Computed values

At the RPBE level, a Pb4GeTeS4(11-20) slab in R3m (remark: relaxed again to a volume 10% larger than its try's) shows an adsorption energy of OH by RPBE of 0.49 eV.
At the RPBE level, a PdBaGe(1 1 0) slab in P213 shows an adsorption energy of OH by RPBE of -1.23 eV.
According to RPBE, Pd5CuSe8 in C2/m (slab: large) (remark: +0.97 eV on another face) has an adsorption energy of OH by RPBE of 1.18 eV.
According to RPBE, an InCu6O8(1 1 1) slab in Fm-3m has an adsorption energy of OH by RPBE of 0.97 eV.
According to RPBE, a C15b Laves phase SnCu4Mg(1 1 1) slab has an adsorption energy of OH by RPBE of -0.06 eV, an adsorption energy of Cl by RPBE of -1.18 eV and an adsorption energy of Cl less that of OH by RPBE of -1.115 eV.
At the RPBE level, a ReMn3O6(0 1 0) slab in Pc shows an adsorption energy of OH by RPBE of -0.87 eV, an adsorption energy of OOH by RPBE of 2.58 eV and an adsorption energy of OH less that of OOH by RPBE of -3.446 eV.
According to RPBE, Zr2Al3 in Fdd2 (remark: −2.13 eV and −1.61 eV on other faces) has an adsorption energy of OH by RPBE of -2.003 eV.
At the RPBE level, a cubic zirconium(IV) carbide(1 0 0) slab (slab: large) shows an adsorption energy of OH by RPBE of 0.15 eV, an adsorption energy of F by RPBE of -0.60 eV and an adsorption energy of OH less that of F by RPBE of 0.75 eV.
At the RPBE level, a NiAs-type palladium monoantimonide(10-10) slab (slab: large) shows an adsorption energy of OH by RPBE of 0.47 eV, an adsorption energy of OOH by RPBE of 3.85 eV and an adsorption energy of OH less that of OOH by RPBE of -3.377 eV.
According to RPBE, a famatinite-type Cu3SbSe4(1 0 2) slab has an adsorption energy of OH by RPBE of 0.68 eV, an adsorption energy of F by RPBE of 0.32 eV and an adsorption energy of OH less that of F by RPBE of 0.36 eV.
According to RPBE, an InTa3(0 0 1) slab in P4/mmm has an adsorption energy of OH by RPBE of -1.28 eV, an adsorption energy of OOH by RPBE of 3.38 eV and an adsorption energy of OH less that of OOH by RPBE of -4.652 eV.
At the RPBE level, the (110) surface of B2 AuZn in Pm-3m shows an adsorption energy of OH by RPBE of 0.25 eV, an adsorption energy of Cl by RPBE of -0.44 eV and an adsorption energy of Cl less that of OH by RPBE of -0.685 eV.
At the RPBE level, a TiCu2Te3(2 0 -1) slab in C2/m (remark: relaxed again to a volume 9% larger than its try's) shows an adsorption energy of OH by RPBE of -0.05 eV, an adsorption energy of OOH by RPBE of 3.38 eV and an adsorption energy of OH less that of OOH by RPBE of -3.426 eV.
According to RPBE, the (010) surface of ZrCoZn in Cmcm (slab: large) has an adsorption energy of OH by RPBE of -1.45 eV.
According to RPBE, Zr7N8 in P-1 has an adsorption energy of OH by RPBE of -1.18 eV, an adsorption energy of OOH by RPBE of 2.10 eV and an adsorption energy of OH less that of OOH by RPBE of -3.28 eV.
According to RPBE, a Ni3Se8(10-11) slab in R-3 (slab: large) has an adsorption energy of OH by RPBE of 1.01 eV, an adsorption energy of OOH by RPBE of 4.29 eV and an adsorption energy of OH less that of OOH by RPBE of -3.276 eV.
According to RPBE, an Al3Pd4La2(0 1 0) slab in Cmce (slab: large) has an adsorption energy of OH by RPBE of -1.99 eV.
According to RPBE, AuAg7Pd4 in P-1 (remark: relaxed again to a volume 9% larger than its try's) has an adsorption energy of OH by RPBE of 0.86 eV, an adsorption energy of OOH by RPBE of 4.15 eV and an adsorption energy of OH less that of OOH by RPBE of -3.286 eV.
At the RPBE level, the (001) surface of MnPt5Ge in P4/mmm shows an adsorption energy of OH by RPBE of -0.07 eV, an adsorption energy of OOH by RPBE of 3.42 eV and an adsorption energy of OH less that of OOH by RPBE of -3.498 eV.